{"formula": "ScNb₂Si₂(100) surface", "sg": "P4/mbm", "case": "film thickness 13.7 Å", "xc": "r2SCAN", "N(E) within ~0.2 eV of EF [states/eV per atom]": 0.679}